crystal	space group	case	method	volume [Å³ per atom]
Zr3Ta5C8	R-3m	-0.8% uniaxial strain along [0001]	MACE-MPA-0 (machine-learned potential)	11.7
ordered Hg0.375Zn0.625S	Pm, #6	uniaxial strain ε = +1% along [010]	PET-OMAD-S (machine-learned potential)	21.4